1. PtCo3GeSi3 [R3, no. 146], using the Co3NiGeSi3 cell parameters: DFT (r2SCAN) mean distance to the nearest neighbour 2.313 Å, mean distance from the Pt site to its 13 nearest neighbours 2.573 Å
2. ZnCo3 [P4/mmm, no. 123]: DFT (r2SCAN) lowest optical phonon at the zone centre (negative if imaginary) 143.8 cm⁻¹
3. Cu3Nb [I4/mmm, no. 139]: DFT-PBEsol (remark: without LO-TO splitting) top optical phonon 239 cm-1
4. CaS2 [C2/c, no. 15]: r2SCAN+D3(BJ)-ATM (remark: without LO-TO splitting) top optical phonon 455 cm-1
5. Ga7AlAs7Sb [R3m]: PET-MAD-S 1.6+D3(BJ) (machine-learned potential) lowest optical phonon at the zone centre (negative if imaginary) 29.45 cm⁻¹, mean lattice thermal conductivity at 300 K 22.84 W/(m K), lattice thermal conductivity across the c axis at 300 K 27.02 W/(m K), lattice thermal conductivity along the c axis at 300 K 14.49 W/(m K), mean lattice thermal conductivity at 300 K with a single isotope of each element 23.26 W/(m K)
6. GaCo2CrC [P4/mmm, no. 123]: DFT-PBEsol net moment 0.55 μB/atom
7. ZrOsSi [P-62m]: DFT-PBEsol energy of formation -0.88 eV/atom
8. MgSiO3 [R32, no. 155]: DFT-PBEsol energy of formation -2.77 eV/atom; vs experimental value: MgSiO3 (enstatite, Pbca): formation enthalpy = -3.2107 eV/atom (298 K)
9. GePb5C2 [P3m1, no. 156]: TM density of states within about 0.2 eV of the Fermi level 0.333 states/eV per atom
10. AgPdLu2 [P4/mmm, no. 123]: DFT-PBEsol (remark: without LO-TO splitting) top optical phonon 128 cm-1
11. PtNiLa2Si2 [Pc, no. 7]: DFT-PBEsol energy of formation -0.94 eV/atom
12. ordered ZnS0.6Se0.2Te0.2 [Imm2, no. 44]: EV93 mean electronic relative permittivity 6.070, long-wavelength refractive index (mean over directions) 2.464
13. PtN2O2 [R-3m, no. 166]: r2SCAN+D3(BJ) (remark: without LO-TO splitting) top optical phonon 2502 cm-1
14. ZnK2Cs2P2 [R-3m, no. 166], (11-20)-plane biaxial strain: +1.5%, cell clamped out of plane: DFT-PBEsol lowest optical phonon at the zone centre (negative if imaginary) 39.77 cm⁻¹
15. InNd3N [Pm-3m, no. 221]: DFT-PBEsol energy of formation -0.89 eV/atom
16. ZnAgLi2 [P4/mmm, no. 123], at a pressure of 6 GPa: HISS density of states within about 0.2 eV of the Fermi level 0.261 states/eV per atom